formula, space group, method, mixing enthalpy with respect to P4mm TiTaCo2Al4 and P4mm TiTaRu2Al4 [meV per atom]
TiTaCoRuAl4, Pmm2, PET-OMat-S (machine-learned potential), -0.147